Calculated properties

Within r2SCAN meta-GGA, an O vacancy with added F near the interface of orthorhombic Hf0.5Zr0.5O2(100) on amorphous SiO2 (in orthorhombic Hf0.5Zr0.5O2, 0.3 Å from interface 1) (remark: one site in one model; shallow levels aren't counted) is found to have a stable charge across the gap of orthorhombic Hf0.5Zr0.5O2 of 1 e.